Computed values

Task: estimate the r²SCAN+rVV10 result for the (001) surface of Ti15S28 (P-1).
Answer: surface energy 0.35 J m⁻²

Task: estimate the DFT (r2SCAN) result for a (101) slab of Ba$_5$SrIn$_4$O$_{12}$ (barium strontium indium oxide) (Cmmm, No. 65).
Answer: surface energy 0.86 J m⁻²

Task: estimate the DFT (r2SCAN) result for a (310) slab of SrLa$_3$Al$_4$O$_{12}$ (strontium lanthanum aluminum oxide) (Im-3m, No. 229).
Answer: surface energy 1.39 J m⁻²

Task: estimate the r²SCAN+rVV10 result for silicon monoselenide(010) surface (Cmc2$_1$, No. 36).
Answer: surface energy 0.15 J m⁻²

Task: estimate the DFT (PBEsol) result for the (10-17) surface of TmHfN2 (R-3m).
Answer: surface energy 2.05 J m⁻²

Task: estimate the DFT (r2SCAN) result for the (110) surface of PbHgCd4O4(BO3)2 (Pnma).
Answer: surface energy 0.66 J m⁻²

Task: estimate the r²SCAN+U result for a (10-2) slab of Al$_3$VO$_6$ (aluminum vanadium oxide) (P-1, No. 2).
Answer: surface energy 1.69 J m⁻²

Q: What does DFT (r2SCAN) give for Ga$_4$As$_2$O$_9$(010) surface (Pmna, No. 53)?
A: The surface energy is 0.96 J m⁻².

Task: estimate the r²SCAN+rVV10 result for Ti$_5$Fe$_2$Ru$_8$Sn$_2$Si$_3$(42-1) surface (C2/m, No. 12) (spin-paired calculation).
Answer: surface energy 2.76 J m⁻²

Task: estimate the r²SCAN+rVV10 result for LiMg$_2$CdAlS$_5$(010) surface (Cc, No. 9).
Answer: surface energy 0.65 J m⁻²

Q: What does r²SCAN+rVV10 give for KSr$_4$GaAs$_2$Te$_3$(001) surface (P4$_2$/m, No. 84) (remark: may be polar)?
A: The surface energy is 0.54 J m⁻².

Q: What does DFT (r2SCAN) give for a (-311) slab of NiHf$_{15}$O$_{32}$ (nickel hafnium oxide) (P1, No. 1) (spin-paired calculation) (remark: may be polar)?
A: The surface energy is 1.35 J m⁻².

Q: What does DFT (r2SCAN) give for a (21-30) slab of Mo$_2$PtN (molybdenum platinum nitride) (P6$_3$/mmc, No. 194)?
A: The surface energy is 2.27 J m⁻².

Q: What does DFT (r2SCAN) give for a (0001) slab of La$_6$Rh$_5$ intermetallic (P-31m, No. 162)?
A: The surface energy is 0.89 J m⁻².

Q: What does DFT (r2SCAN) give for a (11-28) slab of CrZr$_2$VN$_4$ (chromium zirconium vanadium nitride) (P6$_3$/mmc, No. 194)?
A: The surface energy is 1.54 J m⁻².

Q: What does DFT (r2SCAN) give for a (102) slab of Fe$_3$NiAl$_4$ intermetallic (Pmma, No. 51)?
A: The surface energy is 2.41 J m⁻².